First-principles data

r2SCAN+rVV10, from the Fermi surface gives Sr7Au5 in C2/m a mean intraband plasma frequency of 2.43 eV.